Computed values

## a 3-atom Al cluster on bare rutile TiO2(110), lowest form found, unreacted with the surface
GGA-PBEsol results
remark: the same calculation in r2SCAN+rVV10 missed its lab check; an atom lies within the surface; the lowest form lies wholly beneath the top layer; depends on the slab's thickness
E/atom above the bulk metal: -0.95 eV
Eb = (E_slab + n E_atom − E_cluster/slab)/n: 4.76 eV

## Ru_6/SiO2(101) (α-cristobalite, 2.4 OSiMe3 nm⁻², 2.4 OH nm⁻²), most stable structure located, not reacted with the substrate
rev-vdW-DF2 results
remark: the same calculation in r2SCAN+rVV10 missed its lab check; may include a change of the surface itself; an atom lies within the surface
E/atom above the bulk metal: 3.03 eV
Eb = (E_slab + n E_atom − E_cluster/slab)/n: 4.13 eV

## a 3-atom Zn cluster on bare InP(110), lowest form found, unreacted with the surface
r²SCAN+rVV10 results
remark: this method missed its lab check; may include a change of the surface itself
E/atom above the bulk metal: 0.51 eV
Eb = (E_slab + n E_atom − E_cluster/slab)/n: 1.17 eV

## Pd_4 cluster on the clean distorted cubic TaN(100) surface, most stable structure located, not reacted with the substrate
RPBE results
remark: the same calculation in r2SCAN+rVV10 missed its lab check; this method wrongly makes the bulk metal magnetic; a soft, vacancy-free slab, unlike the real crystal
E/atom above the bulk metal: 0.38 eV